Calculated properties

| Crystal | Case | Theory | Remark | Stable defect charge state q from VBM to CBM of Ge [e] |
|---|---|---|---|---|
| P incorporated in place of trivalent Ge (bonded to three Ge) near the interface of the GeO2/Ge(001) stack | 0.8 Å into the Ge from interface 1 | HSE06 | one site in one model; shallow levels aren't counted | 0.00 |
| H_i in the interfacial region of HfO2 on Ge(001) | 2.3 Å into the Ge from interface 2, the lower (001) face of Ge against HfO2, bonded to 2 Ge at charge +1, bonded to 1 Ge at charge -1 | TASK | one site in one model; shallow levels aren't counted; its depth differs with its charge | -1 |